A surface Hf atom (bonded to 3 O and 5 F, and to N of the adsorbate; 1.6 Å below the adsorbate-free surface's top heavy atom) beside intact adsorbed Zr(NMe2)4 on F-terminated m-HfO2(-111) (18.3 F nm⁻²) (coverage 0.76 × 10¹⁴ cm⁻²) was studied in PBEsol ΔSCF on r²SCAN+rVV10 geometries (remark: its lab check passed, but had no case like this; the surface is metastable, as it has a lower form; a bond of the surface opens; less sure, as electrons probably drifted into a level that the hole pulls down; less sure for a transition metal in a compound), where its Hf 4f7/2 core-level shift with respect to the substrate line equals 1.10 eV.